First-principles data

CaCu7O12 [Im-3], neutral C interstitial, 40-atom cell, from the pure elements
functional: HSE06
remark: doubtful: it includes the strain energy of another functional's geometry
formation energy: -2.58 eV

NbCoP [Pnma], (100) facet, t_film = 6.1 Å
functional: PBEsol
density of states within about 0.2 eV of the Fermi level: 1.007 states/eV per atom

Zr3Fe [P4/mmm], cobalt replacing iron, 1 in every 8 substituted
functional: r2SCAN
remark: doubtful
substitution energy: -0.65 eV

ordered Hg0.4Zn0.6Te [I-4m2], (100) facet, t_film = 6.6 Å
functional: PBEsol
mean distance to the nearest neighbour: 2.654 Å
distance between the film's outermost nuclei: 4.993 Å
shortest distance between two atoms: 2.589 Å